InAlAsSb (Pmm2) by r2SCAN0 → calculated band-gap energy 1.80 eV